DFT results

Within r2SCAN+SOC, tetragonal BaPdCuSb2(100) (space group P4/nmm) (film thickness 7.0 Å) is found to have a specific surface energy of 0.73 J/m^2.
Within EAM (force field), tetragonal Pt4Ag(100) (space group I4/m) (film thickness 9.4 Å) is found to have a specific surface energy of 2.16 J/m^2.
tetragonal NbV4W5(110) (space group P4/mmm) (film thickness 6.5 Å) was studied in SevenNet-0 (machine-learned potential), where its specific surface energy equals 3.82 J/m^2.
Within DFT-PBEsol, the (001) surface of Mg2YGa4 (space group C2/c) (11.5 Å film) is found to have a specific surface energy of 1.01 J/m^2.
Within DFT (LDA), orthorhombic Rh5Al(010) (space group Cmmm) (film thickness 11.4 Å) (remark: doubtful: it includes the strain energy of another functional's geometry) is found to have a specific surface energy of 2.92 J/m^2.
Within DFT (LDA), tetragonal MgNi2Al(110) (space group P4/mmm) (film thickness 8.1 Å) (remark: doubtful: it includes the strain energy of another functional's geometry) is found to have a specific surface energy of 1.69 J/m^2.
Within MS1, tetragonal TiNi4Cu3(100) (space group I4/mmm) (film thickness 9.1 Å) (remark: doubtful: it includes the strain energy of another functional's geometry) is found to have a specific surface energy of 2.16 J/m^2.
orthorhombic Cs3VO2S2(100) (space group Imm2) (film thickness 13.0 Å) was studied in MACE-MPA-0 (machine-learned potential) (remark: doubtful: the cells may differ in a second way, such as a distortion that only some of them made, so their differences needn't come from the stated change), where its specific surface energy equals 0.05 J/m^2.
Within DFT-HSE06, rhombohedral K4ZnSb2(11-20) (space group R-3m) (film thickness 11.9 Å) is found to have a specific surface energy of 0.25 J/m^2.
hexagonal Co4Ni3(0001) (space group P6_3/m) (film thickness 7.9 Å) was studied in DFT-r2SCAN, where its specific surface energy equals 2.25 J/m^2.
Within DFT-HSE06, the (110) surface of Mg5In4Al (space group P4/mmm) (6.8 Å film) (remark: doubtful: it includes the strain energy of another functional's geometry) is found to have a specific surface energy of 0.65 J/m^2.
Within DFT-r2SCAN, Ni(111) (film thickness 10.0 Å) (remark: doubtful: it includes the strain energy of another functional's geometry) is found to have a specific surface energy of 2.11 J/m^2. As measured, Ni (Fm-3m) has a mean surface energy of 1.94 J/m² (at melting point, in vacuum, zero creep).